DFT results

Formula	Symmetry	Functional	Result
Cs$_{6}$SI$_{2}$Cl$_{2}$	C2/m	r²SCAN+rVV10 shifted to the HSE06 gap	refractive index at 589 nm (along b) 1.69; refractive index at 589 nm (at 53° from a) 1.69; refractive index at 589 nm (at 35° from c) 1.73
disodium trititanate	P2$_{1}$/m	r²SCAN shifted to the HSE06 gap	refractive index at 589 nm (along b) 2.03; refractive index at 589 nm (at 33° from a) 2.07; refractive index at 589 nm (at 22° from c) 2.11
Mg$_{2}$Cr$_{3}$O$_{8}$	P$\bar{1}$	r²SCAN+U shifted to the HSE06 gap	refractive index at 589 nm (at 55° from b) 2.35; refractive index at 589 nm (at 36° from a) 2.62; refractive index at 589 nm (at 36° from b) 3.61
Cs$_{8}$H$_{5}$F$_{3}$	R$\bar{3}$m	r²SCAN+rVV10 shifted to the HSE06 gap	refractive index at 589 nm (across c) 1.68; refractive index at 589 nm (along c) 1.69
K2CeInBr8	P2/m	r²SCAN+U shifted to the HSE06 gap	refractive index at 589 nm (at 32° from a) 1.70; refractive index at 589 nm (along b) 1.75; refractive index at 589 nm (at 35° from c) 1.78
GaPTeSe3	P1	r²SCAN+rVV10 shifted to the HSE06 gap	refractive index at 589 nm (at 45° from c) 3.02; refractive index at 589 nm (at 27° from b) 3.12; refractive index at 589 nm (at 46° from a) 3.21
NH$_{4}$ZrF$_{5}$·H$_{2}$O	P2$_{1}$/c	r²SCAN+rVV10 shifted to the HSE06 gap	refractive index at 589 nm (at 27° from a) 1.49; refractive index at 589 nm (at 49° from c) 1.51; refractive index at 589 nm (along b) 1.53
Rb4Ce3S8	R-3m	r²SCAN+rVV10 shifted to the HSE06 gap	refractive index at 589 nm (across c) 2.78; refractive index at 589 nm (along c) 2.26